{"formula": "interstitial O near the interface of amorphous HfO2 on amorphous InGa3Zn2O8", "case": "1.0 Å into the amorphous InGa3Zn2O8 from interface 2, bonded to 1 Hf + 1 In + 2 O at charge +2, bonded to 2 Hf + 1 In at charge -2", "xc": "TASK", "remark": "one site in one model; not converged with the cell's size; the same calculation in HSE06 missed its lab check", "effective correlation energy U_eff at charge state +1 [eV]": 1.31}